Q: What does r2SCANh give for jamesonite (Pb<sub>4</sub>FeSb<sub>6</sub>S<sub>14</sub>)?
A: The elastic constant C33 is 47.5 GPa, the elastic constant C44 is 19.7 GPa and the elastic constant C66 is 10.5 GPa.